Calculations on W$_{2}$MoO$_{9}$ (P$\bar{3}$m1, No. 164) with PBEsol yield a lattice constant a of 5.369 Å, a lattice constant c of 6.572 Å, a density of 6.151 g/cm³, a mean distance to the nearest neighbour of 1.896 Å, a shortest distance from Mo to its first shell of neighbours of 1.892 Å and a longest distance from Mo to its first shell of neighbours of 1.892 Å.